DFT (LDA) predicts that monoclinic P21/c HfO2 with 6.25% cation-site Mg doping and 3.12% of O sites vacant for charge compensation (epitaxially strained to the (001) plane of the polar phase at -2% biaxial strain, in its own lowest-energy orientation, single Hf30Mg2O62 SQS) (remark: not checked against measurements) has a shortest edge length of the pseudo-cubic unit cell of 4.882 Å, an intermediate pseudo-cubic cell parameter of 5.052 Å and a long-axis lattice parameter of the pseudocubic cell of 5.303 Å.
r2SCAN+rVV10 predicts that tetragonal (P42/nmc) HfO2 with Lu on 6.25% of the cation sites and compensating vacancies on 1.56% of the O sites (clamped to the polar phase's (001) plane at +2% biaxial strain, in its own lowest orientation, one quasi-random Hf30Lu2O63 cell) (remark: not checked against measurements; the tetragonal cell is distorted, and is tetragonal only on average) has a shortest edge length of the pseudo-cubic unit cell of 5.067 Å, an intermediate pseudo-cubic cell parameter of 5.130 Å and a long-axis lattice parameter of the pseudocubic cell of 5.343 Å.